First-principles data

| Formula | Space group | System | Method | Remark | Formation energy from the elements [eV/atom] |
|---|---|---|---|---|---|
| Co2MnTl3 | P4/mmm | - | DFT-HSE06 | doubtful | 0.27 |
| AgAl7 | Fm-3m | - | RPA@r²SCAN | - | 0.02 |
| CoRhTaZn | F-43m | - | PET-OMat-S (machine-learned potential) | - | -0.36 |
| AgAu4PdSn2 | Pm | Pm order with 67% unlike pairs | DFT-r2SCAN | - | -0.07 |